We ran LAK on r2SCAN geometries on a Zn atom (bonded to 4 O; 2.72 Å from the defect) at an O vacancy holding two H (charge +2; as one H on metal and a hydroxyl; the missing O was bonded to 1 In, 1 Ga and 1 Zn; nearest metals Zn at 1.9 Å, In at 2.1 Å, Ga at 2.7 Å, Zn at 3.4 Å and Zn at 3.4 Å) in low-density amorphous InGaZnO4 (5.53 g/cm³) (remark: such values missed their lab check; a learned potential made the glass) and found that its quadrupole coupling C_Q of ⁶⁷Zn is 28.2 MHz. When cod adsorbed on Rh(211) (cod: 1,5-cyclooctadiene) is calculated with detailed balance with unit sticking on rev-vdW-DF2 (remark: this method missed its lab check on binding energies), the log10 of the desorption rate constant in s⁻¹ (200 °C) is -10.5, the log10 of the desorption rate constant in s⁻¹ (300 °C) is -5.5 and the log10 of the desorption rate constant in s⁻¹ (400 °C) is -2.0. When InAs (space group F-43m) doped with Sc to 1.1×10²¹ cm⁻³ (6.25% substitution of In) (periodic dopant array, charge state q = 0, cell fixed to the undoped r2SCAN+rVV10 lattice, no SOC) is calculated with HSE06 on r2SCAN geometries (remark: not checked against measurements), the mean energy of the second-lowest Sc d level in the conduction band (above the valence band edge) is 2.75 eV, the bottom of the second-lowest Sc d level in the conduction band (above the valence band edge) is 2.59 eV, the top of the second-lowest Sc d level in the conduction band (above the valence band edge) is 2.95 eV, the filling of the second-lowest Sc d level in the conduction band is 0.0 % and the share on Sc of the second-lowest Sc d level in the conduction band is 48 %. When AlN (wurtzite, overall cation-site occupancy: Mg 12.5%, Hf 12.5%, dopants only in every other basal plane) (supercell of Al36Mg6Hf6N48, σ_ij = 0 for all components) is calculated with PBEsol (remark: the same calculation in r2SCAN+rVV10 missed its lab check), the electromechanical coupling kt² is 11.4 %. We ran RPBE//rev-vdW-DF2 on the reaction Ru(C2H5)Cp(CO)2* + O* → Ru(C2H5)(CO)2* + cyclo[CH(O)CHCHCHCH]* on Ru(10-15) (remark: the saddle is only one stage's, and another may be higher; DFT didn't follow the whole path; the saddle is mainly another motion than the bond's breaking) and found that its activation barrier from the separately adsorbed reactants is 2.19 eV. We ran HSE06 on r2SCAN+rVV10 geometries on tetragonal (P42/nmc) HfO2 (clamped to the polar phase's (011) plane at -1% biaxial strain, in its own lowest orientation) (remark: not checked against measurements; the tetragonal cell is distorted, and is tetragonal only on average) and found that its computed band gap is 5.79 eV. We ran scalar-relativistic r2SCAN on a pair of neutral Cr and Sr atoms in vacuum (state: lowest found, ratio: interaction energy / unscreened nuclear repulsion energy) (remark: not checked against measurements) and found that its screening function (2 Å apart) is 0.000370, its screening function (2.2 Å apart) is 0.000239, its screening function (2.4 Å apart) is 0.000109, its screening function (2.6 Å apart) is 5.95e-06 and its screening function (2.8 Å apart) is -6.6e-05. When the gas-phase reaction GeH3(OEt) → GeH3(OH) + C2H4 is calculated with r2SCAN-D4//PBE0-D3(BJ) (remark: not checked against measurements), the reaction enthalpy at 298 K is 65.1 kJ/mol.